Compound & Case & Functional & Remark & Change in electron barrier height at the top interface relative to the stoichiometric interface [eV] \\
\hline
short-circuited TiN(111)/Hf$_{0.5}$Zr$_{0.5}$O$_2$(001)/TiN(111) capacitor with a polar Pca2_1 film and Ti-terminated electrodes & 8 cation planes thick, ordered alloy, rock-salt TiN strained to fit the film, abrupt single-domain model, polarization counted from cubic fluorite, with 1 O added for each outermost cation at its top interface, polarized toward the top interface & r²SCAN+rVV10 & not checked against measurements; a band edge is near the Fermi level in r2SCAN+rVV10, so carriers may spill into the film; electrons in the film probably pin an interface's barrier; the reference film became distorted at an interface & -0.10 \\